Simulation summary

Within HSE06@PBE, Mg<sub>4</sub>SSe<sub>3</sub> [Pm] (-3.6% uniaxial deformation along [001], cell otherwise fixed) is found to have a computed electronic band gap of 3.81 eV. Within TPSS, TiNbAlC [P-6m2] ((0001) plane strained biaxially by +1%) is found to have a computed electronic band gap of 0.00 eV. In the lab, unstrained HfO2 (amorphous) shows a band gap of 5.7 eV (electron energy loss spectroscopy). Within HSE06@PBE, HfO2 [Pca21] (+2.4% uniaxial strain along [100], other dimensions held) is found to have a computed electronic band gap of 6.28 eV. HfZrO<sub>4</sub> [I-4m2] was studied in RPBE, where its computed electronic band gap equals 4.03 eV. Cs<sub>2</sub>Na<sub>2</sub>Sb<sub>2</sub>O<sub>5</sub> [Cm] ((010) plane strained biaxially by +1%) was studied in PBE+D4, where its computed electronic band gap equals 2.70 eV. CoNi<sub>2</sub>Ag<sub>3</sub> [Cm] was studied in PBEsol, where its computed electronic band gap equals 0.00 eV. Within PBEsol, a sheet of HfSSe is found to have a computed electronic band gap of 0.64 eV. Experimentally, C (diamond, Fd-3m) has a band gap of 5.48 eV (298 K). ST12 C was studied in non-SCC DFTB (tight binding), where its computed electronic band gap equals 7.63 eV.